DFT results

unsupported (0001) nanosheet of 10 cation layers taken from the wurtzite polymorph of ZnO (P6_3mc), 2×2 cell, with 1 × (O²⁻ added on the positive face and O²⁻ taken off on the negative face) per 36 Å² cell
functional: r2SCAN+rVV10
remark: not checked against measurements; the relaxation didn't fully converge
mean bond length in cation layer 1 (counted from the polarization's positive face): 1.987 Å
mean bond length in cation layer 2 (counted from the polarization's positive face): 1.977 Å
mean bond length in cation layer 3 (counted from the polarization's positive face): 1.971 Å
mean bond length in cation layer 4 (counted from the polarization's positive face): 1.970 Å
mean bond length in cation layer 5 (counted from the polarization's positive face): 1.970 Å
mean bond length in cation layer 6 (counted from the polarization's positive face): 1.970 Å

a free-standing (-111) film of 8 cation layers cut from monoclinic (P21/c) Hf0.5Zr0.5O2, Hf and Zr in alternate planes, with 4 × (O replaced by 2 F) on each face per 44 Å² cell
functional: r2SCAN+rVV10
remark: not checked against measurements
mean bond length in cation layer 1 (counted from the surface, mean of both faces): 2.107 Å
mean bond length in cation layer 2 (counted from the surface, mean of both faces): 2.133 Å
mean bond length in cation layer 3 (counted from the surface, mean of both faces): 2.132 Å
mean bond length in cation layer 4 (counted from the surface, mean of both faces): 2.134 Å